Computed values

Task: estimate the PBEsol result for a neutral chromium vacancy in a sheet of LiCrBr4 (36-atom cell).
Answer: work function 6.40 eV

Task: estimate the HSE06 result for a (100) slab of Ca3PdZn8 [C2/m] (8.7 Å film).
Answer: density of states within about 0.2 eV of the Fermi level 0.420 states/eV per atom

Task: estimate the MS0 result for a neutral sulfur vacancy (site 3 of 4) in TaNb2WS8 [P-6m2] (48-atom cell).
Answer: density of states within about 0.4 eV of the Fermi level 0.423 states/eV per atom

Q: What does r2SCAN+D3(BJ) give for Zr5Sn3S [P63/mcm]?
A: The density of states within about 0.4 eV of the Fermi level is 0.465 states/eV per atom.